DFT results

Ir5Ru (space group P4/mmm) by r2SCAN+SOC => density of states N(E) averaged over approximately E_F ± 0.2 eV 0.884 states/eV per atom
PoSe3 (space group Im-3m) by DFT (r2SCAN) => density of states N(E) averaged over approximately E_F ± 0.2 eV 0.562 states/eV per atom, mean Fermi speed 13.08 10⁵ m/s
Pt4Rh3Ru2 (space group C2/m) by HISS => density of states N(E) averaged over approximately E_F ± 0.2 eV 0.763 states/eV per atom
Zn2RuHf3, (110) film, ca. 9 Å thick, outermost ruthenium exchanged for manganese by DFT-PBEsol => density of states N(E) averaged over approximately E_F ± 0.2 eV 0.843 states/eV per atom
MoVTa (space group P4/nmm), (100) slab, 7.8-Å-thick slab by hybrid DFT (HSE06) => density of states N(E) averaged over approximately E_F ± 0.2 eV 0.598 states/eV per atom
CuHfP2 (space group P4/nmm) by HSEsol => density of states N(E) averaged over approximately E_F ± 0.2 eV 0.256 states/eV per atom
AgCrTi2 (space group P4/mmm), (110) slab, 8.5-Å-thick slab by DFT (r2SCAN) => density of states N(E) averaged over approximately E_F ± 0.2 eV 0.939 states/eV per atom
Mn3Zr3Ge2Si, (10-10) film, thickness ≈ 11 Å, indices referred to the ordered cell, Sn substituted for the outermost Ge by DFT (r2SCAN) => density of states N(E) averaged over approximately E_F ± 0.2 eV 0.620 states/eV per atom, spin polarization near the Fermi level -12.88 %, maximum atom-resolved spin moment 3.191 μB
V3W3Ge2 (space group R32), (10-10) surface, 5.9 Å film by vdW-DF3-opt2 => density of states N(E) averaged over approximately E_F ± 0.2 eV 1.066 states/eV per atom
ordered Ga0.5Al0.5As (space group P-3m1) by r2SCAN+rVV10+SOC => density of states N(E) averaged over approximately E_F ± 0.2 eV 0.315 states/eV per atom, mean Fermi speed 6.945 10⁵ m/s
SnRuMnTi (space group F-43m) by MVS (remark: doubtful) => density of states N(E) averaged over approximately E_F ± 0.2 eV 1.098 states/eV per atom, mean Fermi speed 2.450 10⁵ m/s, spin polarization near the Fermi level -39.53 %, maximum atom-resolved spin moment 3.116 μB
ZrMoSi (space group Pnma), (001) surface, 4.1 Å film by HSE03 => density of states N(E) averaged over approximately E_F ± 0.2 eV 0.904 states/eV per atom
L12 Ni3Pt, (311) slab, 6.5-Å-thick slab by HISS => density of states N(E) averaged over approximately E_F ± 0.2 eV 0.245 states/eV per atom, spin polarization near the Fermi level -4.82 %, maximum atom-resolved spin moment 1.114 μB
Bi2Hg (space group P-3m1), (10-10) slab, 7.8-Å-thick slab by r2SCAN+D3(BJ)+SOC (remark: doubtful) => density of states N(E) averaged over approximately E_F ± 0.2 eV 0.477 states/eV per atom
SnInAg (space group F-43m), (110) slab, 11.7-Å-thick slab by DFT (r2SCAN) => density of states N(E) averaged over approximately E_F ± 0.2 eV 0.473 states/eV per atom
NbNiAl2 (space group P4/mmm), (110) surface, 4.0 Å film by hybrid DFT (HSE06) (remark: doubtful) => density of states N(E) averaged over approximately E_F ± 0.2 eV 0.275 states/eV per atom